formula, space group, case, method, remark, energy of substitution [eV]
Al6P5Sb, P3m1, "Se substituting for P (site 5 of 5), 1 in 15", rMS-RPBEl, -, 0.91
Y3CuAl3, P-1, "Ge substituting for Al (next to 2 Al), 1 in 12", LDA, doubtful: it includes the strain energy of another functional's geometry, -1.49
Sc6SbAs3S2, P-1, "substitutional W impurity at the Sc site (next to 3 As, 2 S and 1 Sb), 1 out of 18", BEEF-vdW, doubtful: it includes the strain energy of another functional's geometry, 4.45
SrInAlGe2, P3m1, "Tl substituting for Al, 1 in 9", HSE, -, 0.67
Sn3Ti5, P63/mcm, "substitutional Sc impurity at the Ti site (15-fold site), 1 out of 20", PET-OMat-S (machine-learned potential), -, -0.53
Ge2Si2C, Imm2, "substitutional Al impurity at the Si site (site 1 of 4), 1 out of 20", r²SCAN, -, 0.49
Nb10Ga6C, P-31m, "Si substituting for Ga, 1 in 12", PET-OMAD-S (machine-learned potential), -, -0.92
Zn2PBr, P-4m2, "substitutional S impurity at the Br site, 1 out of 8", GGA-PBEsol, -, 0.69